According to HSE06, C8H8Cl2CoN4 (I4122) has a calculated energy gap of 3.6 eV.